Crystal	Symmetry	Case	Functional	Remark	Result
monoclinic HfO2	P21/c	In(Hf)-Si(Hf) pair, charge 0, spin 1/2, about C1 symmetry, nucleus: O with 1 Si at 1.83 Å and 2 Hf at 2.11 Å, 2.48 Å from the atom with the most spin	DD-PBE0 on HSE06 geometries	a lower, rearranged state exists	isotropic ¹⁷O hyperfine coupling a -2.70 MHz; axial ¹⁷O hyperfine coupling b (A∥ = a + 2b) -3.26 MHz; quadrupole coupling eQVzz/h of ¹⁷O -2.86 MHz; net spin on the atom (in its Voronoi cell) 0.017 electrons
Ru(0001) with no preadsorbed species	-	band of the antisymmetric deformation of CH3 bonded to N (mixed with the umbrella of CH3 bonded to N; the higher in wavenumber of 2 such; 16 modes per cell) at the reacting site after the step Ta(NMe2)5 → Ta(NMe2)4* + NMe2*, 1.0 nm² cell	rev-vdW-DF2	such values missed their lab check in r2SCAN+rVV10; the product may have lower forms	harmonic wavenumber (intensity-weighted mean) 1439 cm-1
rhombohedral AlLaO3	R-3c	point defect N(O), net spin 2 μB at charge +1 and 1 μB at charge 0	DFT-r2SCAN	one charge is never the lowest (negative U); the spin is unsure; such values missed their lab check	relaxation energy (charge +1, from the geometry of charge 0) 0.75 eV; Huang Rhys factor (charge +1, from the geometry of charge 0) 20; effective phonon energy (charge +1, along the +1/0 configuration coordinate) 27 meV; relaxation energy (charge 0, from the geometry of charge +1) 0.90 eV; Huang Rhys factor (charge 0, from the geometry of charge +1) 23; effective phonon energy (charge 0, along the +1/0 configuration coordinate) 30 meV
α-cristobalite SiO2(101) with 4.9 single silanols per nm²	-	band of the symmetric N-C stretch of CH3 bonded to N (2 modes per cell) at the reacting site after the step O-SiMe3* + ZrCp(NMe2)3 → O-Zr(C5H5)(NMe2)2* + SiMe3(NMe2) (earlier: SiMe3(NMe2) binds at O-H and loses NMe2 as HNMe2), 1.6 nm² cell	r²SCAN+rVV10	such values missed their lab check in r2SCAN+rVV10; the product may have lower forms	harmonic wavenumber (intensity-weighted mean) 939 cm-1; harmonic wavenumber with D in place of H 828 cm-1
a Ga dangling bond (backed by two As and one O) with Si in place of the Ga near the interface of Al2O3 on Ga-terminated GaAs(001)	-	0.7 Å into the GaAs from interface 1, the upper cation-terminated (001) face of GaAs against Al2O3	DFT-HSE06	one site in one model; this method missed its lab check	isotropic Si-29 hyperfine coupling of the atom with the most spin (charge state +1) -586.4 MHz
bulk NiO crystal	Fm-3m	etch reaction NiO(s) + 2 HCl(g) + CO(g) → NiCl2(CO)(g) + H2O(g)	HSE06-D3(BJ)//r²SCAN+rVV10	only r2SCAN+rVV10 has a lab check's verdict; another spin state is close in energy	overall reaction energy per atom removed 0.35 eV
the reaction cyclo[C(CH3)(NCH3)N(CH3)Si]* → SiC(CH3)(NCH3)2* on Ni/Si-terminated NiSi(010) (axes b < a < c)	-	-	harmonic transition-state theory on optB88-vdW//rev-vdW-DF2	the same calculation in rev-vdW-DF2 missed its lab check on barriers; the surface itself rearranges; a pose that displaces a surface atom is lower; the barrier may be far too high, as the path may not begin at the reactant's lowest pose	log10 of the backward rate constant in s⁻¹ (300 °C) 8.7
Si vacancy with added 2 H near the interface of pseudomorphic Si0.5Ge0.5 on Si(001)	-	3.4 Å into the Si from interface 1	HISS	one site in one model; shallow levels aren't counted	stable charge with the Fermi level at the VBM of Si0.5Ge0.5 0.00 e; stable charge with the Fermi level at the CBM of Si0.5Ge0.5 -1 e
cyclo[CH(O)CHCHCHCH]* → C5H5* + O* on the Pt(111) surface	-	-	optB88-vdW//rev-vdW-DF2	not checked against measurements	reaction energy (each species adsorbed separately) -0.17 eV
(100) surface of HfF4	-	ligand transfer F* + Al(C2H5)3 → C2H5* + AlF(C2H5)2, which hands C2H5 to a top Hf atom (originally bonded to 6 F), 1.52 nm² cell	rev-vdW-DF2//r²SCAN+rVV10	r2SCAN+rVV10 missed its lab check on barriers; a higher saddle may lie on the way	activation barrier (from the adsorbed state) 0.21 eV; transition-state energy (relative to the separated reactants) -1.12 eV; reverse barrier (from an intermediate) 0.45 eV; overall barrier (largest rise from any state to a later one, desorption included) 1.72 eV
a-Si3N4 with 4.3 NH2 sites and 4.3 NH sites per nm² of surface	-	C atom (bonded to H, 2 C and Zr; one of 5 alike) of intact adsorbed ZrCp(NMe2)3, coverage 0.86 per nm²	PBEsol ΔSCF on r²SCAN+rVV10 geometries	not checked against measurements; one small patch, and a learned potential made the glass; the surface is metastable, as it has a lower form; partly dissociated, with a bond stretched by over 18%; a bond of the surface opens	core-level C 1s binding-energy shift (relative to C bonded to H, 2 C and Zr in gaseous ZrCp(NMe2)3) -0.32 eV
(110) surface of RuAl with 1.0 terrace Cl per nm²	-	etch step *Ru + *Cl → RuCl(g) (the Ru is an adatom, and takes Cl from the terrace), 1.00 nm² cell	RPBE//r²SCAN+rVV10	not checked against measurements; its electronic state is in doubt; r2SCAN+rVV10's magnetism here may be an artefact; the open-shell product is less sure	reaction energy (to the separated products) 4.12 eV; desorption energy of the gaseous product 4.65 eV
ScAl	Pm-3m	free-standing 0.6 nm diameter [100] nanowire, 5 atoms per repeat, as Al3Sc2	RPBE on rescaled r²SCAN geometries	functionals differ widely on its moments	largest atomic magnetic moment 0.08 μB; lowest atomic magnetic moment (negative if opposed to the largest) 0.00 μB; net sum of the atomic magnetic moments (per 5-atom cell) 0.14 μB
NaCl-type MgO supercell (16 f.u.) with 2 B substituting for Mg and 1 Mg vacancy	-	lowest arrangement found, stress-free, space group Fmm2, pseudocubic axes a ≤ b ≤ c, single domain at 0 K and fixed strain	DFT-PBEsol	the same calculation in r2SCAN+rVV10 missed its lab check; r2SCAN+rVV10 misses the rise in permittivity seen in real (Be,Mg)O films	lowest principal static permittivity 8.68; middle principal static permittivity 9.17; highest principal static permittivity 12.3
amorphous Ga-Zn mixed oxide with a molar Ga-to-Zn ratio of 1:5	-	O atom (bonded to 4 Zn; 3.01 Å from the defect) at interstitial H (charge -1; as H on metal; nearest metals Zn at 1.6 Å, Zn at 1.7 Å, Zn at 2.5 Å, Zn at 3.0 Å and Ga at 3.0 Å)	HSE06 on r²SCAN geometries	such values missed their lab check; a learned potential made the glass; usually not the lowest form at this charge; includes a lasting rearrangement of the glass	quadrupole coupling C_Q of ¹⁷O 2.40 MHz
O_i near the a-Al2O3/bixbyite In2O3(001) interface	-	0.4 Å into the amorphous Al2O3 from interface 2, bonded to 2 Al + 1 In at charge +2, bonded to 4 Al at charge -2	DFT-r2SCAN	one site in one model; a metastable level in HSE06; the glass itself may hold the carrier; the defect moves or rebonds away from this site; its depth differs with its charge; the same calculation in HSE06 missed its lab check	transition level above valence band of bixbyite In2O3 (0/-1) 1.55 eV
polar orthorhombic (Pca21) Hf0.5Zr0.5O2 with Ba on 3.12% of the cation sites and compensating vacancies on 1.56% of the O sites	-	(001) film at +2% biaxial strain, one quasi-random Zr16Hf15BaO63 cell, lowest unconstrained path found for polarization reversal in 32 formula units	DFT-PBEsol	not checked against measurements; the path passes a structure below both polar states; its saddle is one of uniform reversal	switching barrier 17.8 meV per formula unit
C-type Y2O3	-	Al(Y)-Ca(Y) pair, charge -1, on the Y site with 6 O at 2.25 to 2.33 Å	DFT-r2SCAN	such values missed their lab check	initial-state O 1s binding-energy shift from the perfect crystal (one atom 3.7 Å from the defect's centre) -0.72 eV; initial-state O 1s binding-energy shift from the perfect crystal (one atom 3.8 Å from the defect's centre) -0.07 eV; initial-state O 1s binding-energy shift from the perfect crystal (one atom 4.0 Å from the defect's centre) -0.54 eV; initial-state O 1s binding-energy shift from the perfect crystal (one atom 4.3 Å from the defect's centre) -0.47 eV
monolayer of MoS2, then modified (S replaced by 2 O: 11.5 per nm²)	-	recoil ejection of MoO4 from the surface, kick along the outward normal to the group MoO4 as a whole with ligands that it shared with its neighbours, which has 2 Mo-O and 3 O-Mo bonds to the surface and whose Mo lies 1.85 Å below the highest atom, 1.40 nm² cell at 0 K, one trajectory after a recoil of 24.06 eV	r²SCAN molecular dynamics	-	gain in potential energy (at 190.41 fs) 12.87 eV; gain in potential energy (at 215.84 fs) 13.89 eV
interstitially incorporated Mo in amorphous As2Se3	-	charge 0, mean over cells' lowest sites	PBEsol on r²SCAN geometries	not checked against measurements; a learned potential made the glass; the guest binds to a flaw of the glass in some cells; the glass settled further in some cells	solution energy (against bulk Mo) -0.33 eV; solution energy (against a free Mo atom) -7.45 eV
(111) surface of aluminum, initially bare, with 7.3 fluorine atoms added per square nanometer	-	recoil ejection of AlF from the surface, kick along the outward normal to the group AlF as a whole, which has 3 Al-F bonds to the surface and whose Al lies 1.58 Å below the highest atom, 0.83 nm² cell at 0 K, one trajectory after a recoil of 9.413 eV	r²SCAN molecular dynamics	-	force pulling the AlF back (at 8.52 fs) 5.98 eV/Å; force pulling the AlF back (at 19.58 fs) 5.18 eV/Å; force pulling the AlF back (at 32.18 fs) 3.82 eV/Å; force pulling the AlF back (at 53.89 fs) -0.07 eV/Å; force pulling the AlF back (at 78.13 fs) 0.69 eV/Å; force pulling the AlF back (at 104.22 fs) -0.03 eV/Å
bare (111)-oriented iridium surface	-	Cl atom (in a molecule with no bond to the surface; bonded to Si; one of 6 alike) of intact adsorbed Si2Cl6, coverage 0.98 per nm²	r²SCAN on r²SCAN+rVV10 geometries	at best metastable, as a reacted form is lower	Bader charge of Cl (ground state) -0.73 e; Bader charge of Cl (with the core hole, counting its charge) -0.04 e; adsorbate's gain of Bader electrons with the core hole (which overstates the charge transfer) 0.35; range of the initial-state Cl 2p3/2 shifts over the like atoms (highest less lowest) 0.19 eV
amorphous Ga2O3	-	O atom (bonded to 4 Ga; 3.46 Å from the defect) at interstitial H (charge -1; as H on metal; nearest metals Ga at 1.6 Å, Ga at 1.8 Å, Ga at 2.8 Å, Ga at 2.9 Å and Ga at 3.0 Å)	HSE06 on r²SCAN geometries	such values missed their lab check; a learned potential made the glass; usually not the lowest form at this charge	quadrupole coupling C_Q of ¹⁷O 3.37 MHz
hexagonal BN	-	C(B)-V(N) pair, at the measured lattice, charge -1, spin 1/2, about C1 symmetry, nucleus: B with 3 N at 1.46 to 1.56 Å, 3.03 Å from the atom with the most spin	DD-PBE0 on HSE06 geometries	this charge is never the stable one	isotropic ¹¹B hyperfine coupling a -1.26 MHz; axial ¹¹B hyperfine coupling b (A∥ = a + 2b) 0.93 MHz; quadrupole coupling eQVzz/h of ¹¹B 3.24 MHz; net spin on the atom (in its Voronoi cell) 0.019 electrons
SiC	F-43m	interstitial sodium at the 90° Shockley partial with an silicon core, Burgers vector 1/6⟨112⟩, line along ⟨110⟩, glide plane (111), core structure: glide set, with the double-period reconstruction, one defect per 12.3 Å of line	HSE06 on r²SCAN geometries	not checked against measurements	most stable charge state (at the core, Fermi level at mid-gap) 1 e; most stable charge state (in the bulk, Fermi level at mid-gap) 1 e
bare Si0.5Ge0.5(100) with buckled dimers (p(2×2))	-	etch step (*Ge)2(*SiCl)GeCl → the surface without it + GeCl2(g) (GeCl2 leaving, with its neighbour's Cl; once the site has reacted with 1 Cl2), 1.22 nm² cell	r²SCAN+rVV10	one random arrangement of the alloy; the saddle covers only part of the step; the saddle may be that of another motion	Ge-Cl distance at the transition state (a bond that the reaction forms) 3.22 Å; Si-Cl distance at the transition state (a bond that the reaction breaks) 2.10 Å; Ge-Ge distance at the transition state (a bond that the reaction breaks, shorter of two) 2.54 Å; Ge-Ge distance at the transition state (a bond that the reaction breaks, longer of two) 3.82 Å; Ge-Si distance at the transition state (a bond that the reaction breaks) 3.62 Å
bare (110) face of InP	-	O atom (bonded to Ru, and to P of the surface; one of 2 alike) of intact adsorbed RuO4, coverage 0.68 per nm²	r²SCAN ΔSCF on r²SCAN+rVV10 geometries	its lab check passed, but had no case like this; partly dissociated, with a bond stretched by over 18%; at best metastable, as a reacted form is lower	core-level O 1s binding energy (from the vacuum level of the adsorbate-free surface, calibrated to one measured line) 535.03 eV
wurtzite ZnO	-	Li(Zn)-Mg(Zn) pair, charge 0, spin 1/2, about Cs symmetry, nucleus: Zn with 4 O at 1.93 to 2.02 Å, 2.02 Å from the atom with the most spin	DFT-HSE06	the isotropic part lacks core polarization	principal ⁶⁷Zn hyperfine value (smallest in size) -14.7 MHz; principal ⁶⁷Zn hyperfine value (middle in size) -21.9 MHz; principal ⁶⁷Zn hyperfine value (largest in size) -22.2 MHz
Zr substituting for one Ti atom 4.2 Å below the (100) surface of TiN	-	-	rev-vdW-DF2	this method missed its lab check on pure metals	substitution energy (Zr taken from solid Zr, Ti returned to solid Ti) 0.54 eV
fluorinated anatase TiO2(101), with 10.3 F per nm²	-	ligand transfer F* + AlCl(CH3)2 → CH3* + AlFCl(CH3), which hands CH3 to a top Ti atom (originally bonded to 4 O and 2 F), 1.16 nm² cell	RPBE//r²SCAN+rVV10	not checked against measurements	reaction energy (from the separated reactants to the separated products) 0.20 eV; reaction energy (from the separated reactants to the adsorbed products, before desorption) 0.74 eV; desorption energy of the gaseous product -0.55 eV
I-substituted Ti5Si3(0001) (one Si replaced in the terminating Si/Ti plane)	-	I relaxes off the site	r²SCAN+rVV10 on rescaled rev-vdW-DF2 geometries	the same calculation in rev-vdW-DF2 missed its lab check on pure metals; the slab may have a lower magnetic state	substitution energy (I taken from gaseous HI minus ½ H2, Si returned to solid Si) -1.15 eV
a Si vacancy with added 4 H near the interface of SiO2 on Si0.75Ge0.25(110) strained to Si	-	2.9 Å into the Si0.75Ge0.25 from interface 1	DFT-r2SCAN	one site in one model; shallow levels aren't counted	stable charge across the gap of Si0.75Ge0.25 0.00 e